Formula; Space group; System; Functional; Remark; Result
HfMoZr2Si4; #47; -; PBEsol; -; energy of formation -0.46 eV per atom
TaMo3S7Se; #8; -; r²SCAN+D3(BJ); -; energy of formation -1.08 eV per atom
Co3Cu; #187; biaxial ε_∥ = +1.6%, (0001) plane; LDA; -; "density of states within about 0.2 eV of the Fermi level 0.998 states/eV per atom; mean Fermi velocity 2.709 10⁵ m/s; spin polarisation near the Fermi level -60.83 %; largest spin moment on one atom 1.572 μB"
HfFeAl5; #123; P = 2.5 GPa; r2SCAN; -; density of states within about 0.2 eV of the Fermi level 0.358 states/eV per atom
NaSr3Pd; #107; -; HSE06; -; "density of states within about 0.2 eV of the Fermi level 0.706 states/eV per atom; shear modulus (Hill average) 7.58 GPa; Young's modulus (Hill average) 19.23 GPa; elastic constant C11 32.73 GPa; elastic constant C12 10.15 GPa; elastic constant C13 7.42 GPa"
Be2Br3I; #8; -; PBEsol+D3(BJ); -; energy of formation -1.16 eV per atom
La2RhCuB2N2; P-4m2; -; BLYP; -; energy of formation -0.94 eV per atom
Na3AuTe2; I4132; +3.6% uniaxial strain along [111]; r2SCAN; doubtful; hole mass (harmonic mean over directions) 2.116 m_e